Calculated properties

| compound | functional | shortest Ir-Ir distance [Å] |
|---|---|---|
| Σ19 (532)[-111] symmetric tilt grain boundary in fcc Ir | r2SCAN meta-GGA | 2.52 |